First-principles data

formula	space group	method	formation energy per atom [eV atom⁻¹]
Zn₂Si₂BN₅	P2₁	DFT (r2SCAN)	-0.91